RbTlSb2S4 (C2) was studied in r²SCAN, where its mean bond length between the Tl site and its 6 nearest neighbours equals 3.299 Å. monoclinic TlNaTeBr4Cl2 (C2) was studied in HSE, where its mean bond length between the Tl site and its 6 nearest neighbours equals 3.345 Å. monoclinic TlAlS2 (C2/c) was studied in r²SCAN, where its mean bond length between the Tl site and its 6 nearest neighbours equals 3.192 Å. Within r²SCAN, monoclinic TlNbO4 (P2/c) is found to have a mean bond length between the Tl site and its 6 nearest neighbours of 2.265 Å.